DFT results

The (1 1 0) surface plane of L21 Zr2TiAl (7.2 Å film) was studied in r2SCAN+D3(BJ)-ATM, where its density of states within about 0.2 eV of the Fermi level equals 0.763 states/eV per atom, its spin polarisation near the Fermi level equals -14.11 % and its largest spin moment on one atom equals 1.731 μB.
Within PBEsol, the (10-10) surface of Hf3RhCo2Al3 (P-62m) (17.8 Å film) is found to have a density of states within about 0.2 eV of the Fermi level of 0.719 states/eV per atom.
Within PBEsol, a (10-10)-oriented film of MgIr2Sn2 (about 12 Å thick (on the ordered crystal's own axes), with Co for the outermost Ir) is found to have a density of states within about 0.2 eV of the Fermi level of 0.677 states/eV per atom, a spin polarisation near the Fermi level of -24.54 % and a largest spin moment on one atom of 0.993 μB.
Within r²SCAN, Y2InSn2 (P4/mbm) (remark: doubtful) is found to have a density of states within about 0.2 eV of the Fermi level of 0.558 states/eV per atom.